We ran PBE on ordered Sn₀.₅Ge₀.₅C₇ in P4̄m2, #115 and found that its ΔHf is 1.02 eV per atom.

When CN₂NbW₂ in Pm, #6 is calculated with rVV10, the ΔHf is -0.40 eV per atom.

When AgCd2AlTe4 in P1 is calculated with r2SCAN, the ΔHf is -0.47 eV per atom.

We ran PBE+U on CdFeNbO5 in C2/c and found that its ΔHf is -2.15 eV per atom.

When As₂Li₅NZr in P4/mmm, #123 is calculated with r2SCAN, the ΔHf is -0.87 eV per atom.

We ran SevenNet-l3i5 (machine-learned potential) on ordered AgCd₀.₅Mg₀.₅ in P4/mmm, #123 (remark: doubtful: it relaxed to a cell whose proportions differ from the given one's by over 8%) and found that its ΔHf is -0.16 eV per atom.

We ran PBE on BC2P in Pmm2 (remark: doubtful: it includes the strain energy of another functional's geometry) and found that its ΔHf is 0.20 eV per atom.

When SnGe4Si in C2 is calculated with r2SCAN+rVV10 (remark: doubtful: it includes the strain energy of another functional's geometry), the ΔHf is 0.19 eV per atom.

We ran PBE on Co₃Fe₄Mn in Cmm2, #35 and found that its ΔHf is 0.03 eV per atom.

We ran LDA on Co₇Mo₃Ta₃ in R3m, #160 and found that its ΔHf is -0.25 eV per atom.

When CsFe₁₂Zn in Fm3̄c, #226 is calculated with PBE, the ΔHf is 0.47 eV per atom.

When CdSc2S4 in I-4 is calculated with PBE, the ΔHf is -1.34 eV per atom.

We ran optB86b-vdW on FePtPdNi in Pmmm and found that its ΔHf is -0.12 eV per atom.

We ran PBE on In4AsP3 in P-43m and found that its ΔHf is -0.23 eV per atom.

We ran PBE+U on Cr₃LuO₈Sr₂ in P4/mmm, #123 and found that its ΔHf is -2.83 eV per atom.

When N₃Nb₂Ta in P6̄m2, #187 is calculated with LDA, the ΔHf is -1.58 eV per atom.